Calculated properties

Q: What does RPBE//r²SCAN+rVV10 give for the reaction O-Mn(C5H5)* + H2 → O-MnH* + CpH (co-reactant's ligand exchange; following O-H* + MnCp2 → O-Mn(C5H5)* + CpH; the grafted Mn is bonded to one O and one OH of the surface) on α-cristobalite SiO2(101) with 4.9 single silanols per nm² (1.63 nm² cell) (remark: not checked against measurements; a second program differs on some of this step's energies; the reference surface isn't in its lowest form; the reference surface relaxed to a lower form)?
A: The E(separated products) − E(separated reactants) is 0.79 eV, the energy of the adsorbed products relative to the separated reactants, before desorption is 0.51 eV and the E_des of the gaseous product is 0.28 eV.

Task: estimate the RPBE//rev-vdW-DF2 result for the reaction CHCCHCC* → CCCHCC* + H* on Al/Ru-terminated RuAl(110) (remark: not checked against measurements).
Answer: reaction energy E_rxn, non-interacting separate adsorbates 0.34 eV

Task: estimate the rev-vdW-DF2//r²SCAN+rVV10 result for the etch step *Ti + *OH + HF(g) → *Ti-F + H2O(g) (HF turning OH into H2O, with its F going to Ti) on hydroxylated tetragonal SrTiO3(001), SrO termination, with 3.3 and 3.3 nm⁻² of two-Sr-bridging and lattice OH, respectively (1.21 nm² cell) (remark: not checked against measurements; the surface is metastable, as it has a lower form).
Answer: energy of reaction between the separated reactants and the separated products -0.30 eV

Q: What does r²SCAN on r²SCAN+rVV10 geometries give for the reaction Si-Si + H2 → Si-H + H-Si of one molecule with one Si-Si bond in a-SiOₓ (x = 1.75, Si40O70 model) (at one 2.33 Å bond picked for a low transition state and as typical, with the attacked Si bonded to 3 O and 1 Si, and the leaving Si to 2 O and 2 Si at angles of 103°, 113° and 114° to the bond) (remark: the same calculation in r2SCAN+rVV10 missed its lab check on reaction energies; the glass is a bond-switching model)?
A: The energy change on reaction, starting from the free gas and the gas-free glass (negative when favoured) is 0.55 eV.